Simulation summary

compound; symmetry; case; functional; remark; result
GeAs; Pbam; (110) facet; DFT-r2SCAN; -; γ_surf 0.51 J m⁻²
In2HgSe2; P-6m2; start: r²SCAN; G0W0 from r²SCAN; -; "minimum direct G0W0 band gap (r2SCAN starting point) 1.63 eV; G₀W₀/r²SCAN gap difference E_g(direct) − E_g(fundamental) 0.00 eV"
AuAg4Sr; P-6m2; -; DFT-PBEsol; -; volume 20.8 Å³ per atom
Cd4TeSe3; Pmm2; -; r²SCAN+rVV10; -; "shear elastic modulus 14 GPa; Young's modulus of elasticity 39 GPa"
Ba4CrHfMo2O12; R-3m; -; DFT-r2SCAN; -; magnetic moment per atom 0.00 μB/atom
HgTaO3; P41212; -; DFT-r2SCAN; -; formation energy from the elements -2.29 eV/atom
MgCu2; Fd-3m; -; DFT-r2SCAN; -; "energy width of the hyperbolic regime 0.00 eV; C* (CIE L*C*h) 10; L* 90; color coordinate a* -2; CIELAB b* 10; lowest plasma energy ħω_p over all polarisations 7.70 eV"
VCa2O4Cl; Pbcm; temperature: 300; Boltzmann equation in PET-OMat, on a structure that the potential relaxed and DFT didn't; -; "Tr(κ_L)/3 at 300 K (BTE, ML interatomic potential) 1.36 W/m-K; MLIP-BTE lattice thermal conductivity κ_L in the best-conducting direction at 300 K 1.71 W/m-K; min. principal κ_L (300 K, BTE, MLIP) 0.99 W/m-K; κ_L anisotropy (max/min) at 300 K from the phonon BTE with an ML potential 1.73; orientation-averaged phonon thermal conductivity at 300 K excluding phonon-isotope scattering (BTE with MLIP force constants) 1.37 W/m-K; average fractional linewidth Γ/ω at T = 300 K from the phonon BTE with an ML potential 5.38 %"
Tl2Sb2O9P2; P2_1/c; temperature: 300; Boltzmann equation in r²SCAN; -; average phonon broadening relative to mode frequency at 300 K from the BTE with the r2SCAN functional 10.40 %
Cs2Te2S; Cc; (11-2) facet; r²SCAN+rVV10; may be polar; γ_surf 0.30 J m⁻²
CsPrMgCd2S5; P3m1; carriers: electrons; full matrix elements in PBEsol, on HSE06's bands; -; μ_e from full e–ph matrix elements 100 cm²/(V s)
IrRe; P-6m2; -; DFT-r2SCAN; -; "shear elastic modulus 222 GPa; Young's modulus of elasticity 561 GPa"